First-principles data

According to HSE06, the (311) facet of L12 Pt$_{3}$In (3.6 Å thick layer) (remark: doubtful: it includes the strain energy of another functional's geometry) has a surface energy σ of 1.61 J m⁻².
According to PBEsol, the (100) facet of Mo6 Nb2 W1 (C2/m) (18.2 Å thick layer) has a surface energy σ of 3.36 J m⁻².
According to r²SCAN+rVV10, a neutral N vacancy ($\mathrm{V_{N}}$) (site 5 of 6) in N6 Nb1 Ti1 Zr4 (P3m1) (supercell size: 48 atoms) has a DOS near E$_{F}$ (about ±0.4 eV) of 0.364 states/eV per atom.
According to HSE06, Ru1 Sn1 (Pm$\bar{3}$m) has a computed electronic band gap of 0.00 eV.
At the r2SCAN level, the (110) facet of Au1 O1 P2 Y2 (C2/m) (7.7 Å thick layer) shows a ⟨d$_{NN}$⟩ of 2.250 Å, a slab thickness d between the centres of the outermost atoms of 6.495 Å and a shortest interatomic distance d$_{min}$ of 2.075 Å.
At the rVV10 level, ordered Sn$_{0.4}$Ge$_{0.6}$Te (R3m) shows an enthalpy of formation of -0.19 eV atom⁻¹.
At the HSE06 level, the (110) facet of Fe1 Mo2 Ta3 (P4/mmm) (4.5 Å thick layer) (remark: doubtful) shows a vacuum work function of 4.60 eV.
At the optPBE-vdW level, a substitutional Al impurity at the Sc site ($\mathrm{Al_{Sc}}$) in O6 Sc1 Y3 (Cmc2$_{1}$) (on 1 of 4 sublattice sites) (remark: doubtful: it includes the strain energy of another functional's geometry) shows an energy of substitution of 1.13 eV.
At the r2SCAN level, a substitutional Rh dopant ($\mathrm{Rh_{Ti}}$) (11-fold site) in Ti (P6/mmm) (on 1 of 36 sublattice sites) shows a DOS near E$_{F}$ (about ±0.4 eV) of 1.073 states/eV per atom.
At the PBEsol level, Bi1 Ga1 O3 (Pnma) shows a computed electronic band gap of 2.88 eV.
According to HISS, the (110) facet of Ni1 Ru1 Sb2 Ti2 (I$\bar{4}$2d) (8.5 Å thick layer) has a computed electronic band gap of 0.88 eV.
At the SOGGA level, a substitutional Fe impurity at the Pt site ($\mathrm{Fe_{Pt}}$) (site 2 of 2) in ordered HfPtSe$_{1.5}$Te$_{2.5}$ (P1) (on 1 of 4 sublattice sites) shows a DOS near E$_{F}$ (about ±0.4 eV) of 0.362 states/eV per atom, a near-E$_{F}$ spin polarization of -26.04 %, a net μ$_{spin}$ per cell of 1.477 Bohr magnetons and a largest local spin magnetic moment μ$_{spin}$ of 1.621 Bohr magnetons.